Calculated properties

[PBEsol] ordered In₀.₅Al₀.₅Sb in Cm, -1% uniaxial strain along [010]: volume = 25.3 Å³ per atom